Computed values

According to PBEsol, randomly located oxygen interstitial defects (O_i) in cubic cobalt monosilicide (space group P2_13) (3.1 per 100 lattice sites, begun with parallel moments) has a typical O–O NN distance of 4.13 Å, a typical shortest O–Co distance for each O atom of 1.85 Å, a typical shortest O–Si distance for each O atom of 1.72 Å, a typical Co–Co NN distance of 2.66 Å, a typical shortest Co–Si distance for each Co atom of 2.28 Å and a typical Si–Si NN distance of 2.68 Å.
According to PBEsol, randomly placed interstitial O atoms in Co (space group P63/mmc) (3.1 per 100 lattice sites, begun with parallel moments) has a typical O–O NN distance of 4.85 Å, a typical shortest O–Co distance for each O atom of 1.87 Å and a typical Co–Co NN distance of 2.40 Å.